First-principles data

BLYP predicts that Ni2PdPtGe4 in Pm, #6 (+2.25% equibiaxial strain in (001), other strain components zero) has a N(E) within ~0.2 eV of EF of 0.322 states/eV per atom.
SCAN predicts that SiC in P63/mmc, #194 (remark: doubtful: it includes the strain energy of another functional's geometry) has a relative energy E_rel (reference: P63mc structure) of 851.5 meV per atom.
r2SCAN+SOC predicts that Ti2ZrHf3N6 in P-1, #2 (remark: doubtful: it includes the strain energy of another functional's geometry) has a formation energy from the elements of -1.9 eV/atom.
PET-OMat-S (machine-learned potential) gives MnIrKAs2 in I-4m2, #119 an elastic constant C44 of 18.45 GPa.
SevenNet-0 (machine-learned potential) predicts that Pt3MgCaO8 in R3m, #160 has a bulk modulus B0 of 117 GPa.
PBEsol predicts that Fe2CoNi in Pmmm (+0.5% uniaxial strain along [010]) has a net magnetic moment μ of 1.8 μB/atom.
Measurements on HfO2 (phase not stated) find a smallest direct gap of 5.9 eV. GW (G0W0@LDA) gives HfO2 in P42/nmc a calculated lowest direct bandgap of 6.678 eV.
PBE+D3(BJ) gives BiAuF4 in Cmmm, #65 (remark: doubtful) a mh* (harmonic average over directions) of 3.097 m₀.
PET-OMat-S (machine-learned potential) predicts that Ta3SbO10 in Pmm2, #25 (remark: without LO-TO splitting) has a maximum zone-center phonon frequency (no LO-TO splitting) of 852 1/cm.
PBE predicts that PbTaCSn in P3m1 has a N(E) within ~0.2 eV of EF of 0.626 states/eV per atom.
PBEsol gives fluorite-type CoSi2 ([111] axis strained by +2.4%, remaining dimensions unchanged) a mean nearest-neighbor separation of 2.314 Å, a minimum first-shell distance around Co of 2.314 Å and a distance from Co to its farthest first-shell neighbor of 2.335 Å.
PBE gives rocksalt NdSe a Debye temperature from elastic constants of 219.6 K.